First-principles data

Within r2SCAN+U+rVV10, Fe<sub>2</sub>FrCl<sub>8</sub> [C2/m] is found to have a Fermi-level density of states of 0.15 per eV per atom.
CuCr<sub>3</sub>Ta<sub>2</sub> [P6<sub>3</sub>/mmc] was studied in DFT-r2SCAN, where its Fermi-level density of states equals 0.92 per eV per atom.
NiHfC [P-62m] was studied in DFT-r2SCAN, where its Fermi-level density of states equals 0.12 per eV per atom.
Zn<sub>7</sub>Cu<sub>2</sub>Ni<sub>2</sub> [Imm2] was studied in DFT-r2SCAN, where its Fermi-level density of states equals 0.30 per eV per atom.
Hf<sub>4</sub>GeAs [P4/mcc] was studied in DFT-r2SCAN, where its Fermi-level density of states equals 0.34 per eV per atom.
NiCa<sub>2</sub>As<sub>2</sub> [Cmc2<sub>1</sub>] was studied in DFT-r2SCAN, where its Fermi-level density of states equals 0.46 per eV per atom.
Al<sub>3</sub>CuSc<sub>2</sub> [R-3m] was studied in DFT-r2SCAN, where its Fermi-level density of states equals 0.66 per eV per atom.
Within DFT-r2SCAN, AgCu<sub>3</sub> [Pmma] is found to have a Fermi-level density of states of 0.27 per eV per atom.